Tl3Mg2F7 (space group Cmmm) / r²SCAN / magnetization M: 0.00 μB/atom